Simulation summary

- Ti2NSb (P63/mmc): LDA calculated band-gap energy 0.0 eV
- GeSi5 (P21/m): r²SCAN formation energy from the elements 0.0 eV/atom
- Cd5ZnS2Se4 (P31m): GGA-PBEsol (remark: doubtful) one-third of the trace of the high-frequency dielectric tensor 7.396, long-wavelength refractive index n_∞ averaged over polarisation directions 2.720
- Zn3Al (R-3m): LDA near-Fermi-level density of states (DOS, window half-width ≈ 0.2 eV) 0.296 states/eV per atom, average v_F 11.15 10⁵ m/s
- Y4GeBiSe2 (P2/m), Sn substituting for Bi, 1 in 4: LDA near-Fermi-level density of states (DOS, window half-width ≈ 0.4 eV) 0.262 states/eV per atom
- (001)-oriented PtCu2 surface (I41/amd), 16.7 Å slab: SevenNet-0 (machine-learned potential) γ_surf 1.7 J/m2
- Sr5CaSeTe5 (Cm): HSE06 enthalpy of mixing ΔH_mix from the C2/m end members Sr6SeTe5 and Ca6SeTe5 6.369 meV per atom
- IrAu2Zn5 (Fmmm): GGA-PBEsol cell volume per atom 14 Å3/atom
- (11-20)-oriented SnHgS2 surface (P-3m1), 9.1 Å slab: LDA ionization potential (IP) 5.6 eV
- Na3B20 (P2/m): HSE06 near-Fermi-level density of states (DOS, window half-width ≈ 0.4 eV) 0.068 states/eV per atom
- 21R-silicon carbide (R3m), Bi at the Si position (Bi_Si) (site 2 of 7), 14.3% Bi doping: HSE06 calculated largest energy gap near the Fermi level 0.519 eV, calculated gap between the highest occupied and lowest unoccupied levels 0.272 eV, total magnetic moment per cell 1 Bohr magnetons, highest spin magnetic moment among all atomic sites 0.484 Bohr magnetons; vs lab value: undoped SiC (21R, R3m): band gap 2.86 eV (exciton energy gap, at 4.2 or 6 K)
- ScHfCu (I4mm), (110) surface, 11.1 Å film: GGA-PBEsol near-Fermi-level density of states (DOS, window half-width ≈ 0.2 eV) 1.027 states/eV per atom